Calculations on VAgSb (P4/nmm) with r2SCAN meta-GGA yield a CIE L* of 75, a CIELAB a* of -3, a CIELAB b* (+ yellow, − blue) of -1 and a CIELAB chroma C* of 3.